First-principles data

When Co6TaGe6 (space group P6/mmm) is calculated with HSE06 (remark: doubtful: it includes the strain energy of another functional's geometry), the formation energy from the elements is 0.0 eV/atom.

When BaRuO3 (space group P63mc) is calculated with LAK (remark: doubtful: it includes the strain energy of another functional's geometry), the formation energy from the elements is -2.1 eV/atom.

When CuPd7P2 (space group I4/mmm) is calculated with PBEsol, the formation energy from the elements is -0.4 eV/atom.

We ran AM05 on Ni2PtCo3Fe2 (space group Cmmm) (remark: doubtful: it includes the strain energy of another functional's geometry) and found that its formation energy from the elements is 0.0 eV/atom.